Calculations on OsPS (P21/c) with r²SCAN+rVV10 yield a modulus of rigidity of 147 GPa and an E of 358 GPa.

With DFT (r2SCAN), we obtain for As$_4$BeMgSi$_2$ (I$\bar{4}$) a modulus of rigidity of 44 GPa and an E of 109.2 GPa.